First-principles data

Ba3Ce4O9 (R3) was studied in DFT-PBEsol, where its volume equals 18.1 Å³ per atom.

Within SevenNet-0 (machine-learned potential), MgMnRu₂ (R3̄m, #166) (-1.5% biaxial strain in the (0001) plane) is found to have a volume of 13.9 Å³ per atom.